Computed values

In experiments on bulk MgBr2 (P-3m1), the band gap is 8.2 eV.
Q: What does hybrid DFT (HSE06) give for a 2D slab of CdI2-type MgBr₂ (4 layers)?
A: The theoretical band gap is 5.8 eV.